{"formula": "tetragonal CaMgSi2P4", "sg": "I-4, #82", "case": "(100) surface plane, slab thickness = 15.8 Å", "xc": "PBEsol", "mean distance to the closest neighbouring atom [Å]": 2.324, "vertical distance between the film's topmost and bottommost nuclei [Å]": 15.56, "minimum nearest-neighbour distance [Å]": 2.160}
{"formula": "monoclinic Pd7Au5", "sg": "C2/m, #12", "case": "(100) surface plane, slab thickness = 19.2 Å", "xc": "r2SCAN", "mean distance to the closest neighbouring atom [Å]": 2.795, "vertical distance between the film's topmost and bottommost nuclei [Å]": 17.87, "minimum nearest-neighbour distance [Å]": 2.777}
{"formula": "monoclinic AsSe2", "sg": "C2/m, #12", "case": "2D form, 2 ML", "xc": "HSE06+D3", "mean distance to the closest neighbouring atom [Å]": 2.358, "separation of the outermost nuclei along the surface normal [Å]": 8.514, "average interlayer distance d [Å]": 5.462}
{"formula": "TiVC2", "case": "(11-20) slab, ~7 Å thick, indexed on the ordered crystal's axes, outermost V replaced by W", "xc": "PBEsol", "mean distance to the closest neighbouring atom [Å]": 1.954, "separation of the outermost nuclei along the surface normal [Å]": 6.194, "separation between a replacement atom and the closest atom in the rest of the thin film [Å]": 2.054}
{"formula": "hexagonal Nb2CSi", "sg": "P63/mmc, #194", "case": "(11-20) surface plane, slab thickness = 6.4 Å", "xc": "r2SCAN", "mean distance to the closest neighbouring atom [Å]": 2.229, "vertical distance between the film's topmost and bottommost nuclei [Å]": 4.723, "minimum nearest-neighbour distance [Å]": 2.074}
{"formula": "Hf3Au5", "sg": "P4/mmm", "case": "(110) surface, 7.4 Å film", "xc": "r2SCAN", "mean distance to the closest neighbouring atom [Å]": 2.834, "vertical distance between the film's topmost and bottommost nuclei [Å]": 5.168, "minimum nearest-neighbour distance [Å]": 2.773}
{"formula": "tetragonal ScTiCu4Al2", "sg": "I41/amd, #141", "case": "(110) surface plane, slab thickness = 10.7 Å", "xc": "r2SCAN", "mean distance to the closest neighbouring atom [Å]": 2.562, "vertical distance between the film's topmost and bottommost nuclei [Å]": 9.010, "minimum nearest-neighbour distance [Å]": 2.528}
{"formula": "MoCu5", "sg": "P4/mmm", "case": "(110) surface, 5.4 Å film", "xc": "r2SCAN", "mean distance to the closest neighbouring atom [Å]": 2.490, "vertical distance between the film's topmost and bottommost nuclei [Å]": 3.527, "minimum nearest-neighbour distance [Å]": 2.482}
{"formula": "monoclinic HfSSe", "sg": "C2/m, #12", "case": "2D form, layer number N = 1", "xc": "r2SCAN+D3(BJ)", "mean distance to the closest neighbouring atom [Å]": 2.585, "separation of the outermost nuclei along the surface normal [Å]": 3.199, "lattice parameter a [Å]": 3.698, "cell parameter along the b axis [Å]": 6.396}
{"formula": "tetragonal Zr2InAl", "sg": "I-4m2, #119", "case": "(100) surface plane, slab thickness = 4.1 Å", "xc": "r2SCAN", "mean distance to the closest neighbouring atom [Å]": 2.829, "vertical distance between the film's topmost and bottommost nuclei [Å]": 2.409, "minimum nearest-neighbour distance [Å]": 2.754}
{"formula": "orthorhombic Zr5In", "sg": "Cmmm, #65", "case": "(100) surface plane, slab thickness = 8.8 Å", "xc": "r2SCAN", "mean distance to the closest neighbouring atom [Å]": 3.042, "vertical distance between the film's topmost and bottommost nuclei [Å]": 6.928, "minimum nearest-neighbour distance [Å]": 3.017}
{"formula": "tetragonal ZrPd2Cu", "sg": "I4/mmm, #139", "case": "(100) surface plane, slab thickness = 5.9 Å", "xc": "r2SCAN", "mean distance to the closest neighbouring atom [Å]": 2.739, "vertical distance between the film's topmost and bottommost nuclei [Å]": 3.994, "minimum nearest-neighbour distance [Å]": 2.700}
{"formula": "Zr4CoAg", "sg": "P4/mmm", "case": "(110) surface, 4.5 Å film", "xc": "PBEsol", "mean distance to the closest neighbouring atom [Å]": 2.613, "vertical distance between the film's topmost and bottommost nuclei [Å]": 2.232, "minimum nearest-neighbour distance [Å]": 2.427}
{"formula": "Mg3Y3Pd2Au", "sg": "P-62m", "case": "(10-10) surface, 19.3 Å film", "xc": "r2SCAN", "mean distance to the closest neighbouring atom [Å]": 2.837, "vertical distance between the film's topmost and bottommost nuclei [Å]": 17.95, "minimum nearest-neighbour distance [Å]": 2.704}
{"formula": "Zr3PtPd2Al3", "sg": "P-62m", "case": "(10-10) surface, 17.9 Å film", "xc": "r2SCAN", "mean distance to the closest neighbouring atom [Å]": 2.650, "vertical distance between the film's topmost and bottommost nuclei [Å]": 16.33, "minimum nearest-neighbour distance [Å]": 2.557}
{"formula": "orthorhombic MnFe4Ni", "sg": "Amm2, #38", "case": "(010) surface plane, slab thickness = 7.1 Å", "xc": "PBEsol", "mean distance to the closest neighbouring atom [Å]": 2.358, "vertical distance between the film's topmost and bottommost nuclei [Å]": 5.973, "minimum nearest-neighbour distance [Å]": 2.253}